| Compound | Symmetry | Functional | Result |
|---|---|---|---|
| lithium silver iodide Li<sub>3</sub>AgI<sub>4</sub> | Amm2 | r2SCAN | E<sub>f</sub> -1.2 eV/atom |
| NbNi<sub>2</sub>CoAl<sub>2</sub> intermetallic | Pmma | HSE06 | calculated band gap 0.0 eV |